optB88-vdW run on tetragonal Ta4Ru5Zn [P4/mmm], neutral interstitial H (H(i)), 40-atom cell finished: density of states within about 0.4 eV of the Fermi energy = 0.791 states/eV per atom